Task: estimate the DFT (r2SCAN) result for Cu3ZnO4 (space group No. 115).
Answer: volume 11 Å³/atom

Q: What does DFT (r2SCAN) give for double perovskite Cs2InSbCl6?
A: The net magnetic moment is 0.0 μB/atom.